Task: estimate the r2SCAN meta-GGA result for Zr2CSb (R-3m).
Answer: total DOS at the Fermi energy calculated with SOC 0.51 per eV per atom

Q: What does r²SCAN+rVV10 give for RbTcHCl6 (P1)?
A: The maximum sphere-projected spin moment is 1.98 Bohr magnetons.